Calculated properties

PET-OMat-S (machine-learned potential) predicts that the (001) surface of CrCa3N3 [Cmcm] (film thickness 10.0 Å) has a surface energy γ of 0.57 J/m^2. hybrid DFT (HSE06) gives the (110) surface of Sc4CoNi3 [P4/mmm] (4.4 Å film) a DOS within ~0.2 eV of EF of 0.522 states/eV per atom, a spin polarization near the Fermi level of -5.55 % and a maximum atom-resolved spin moment of 1.607 μB.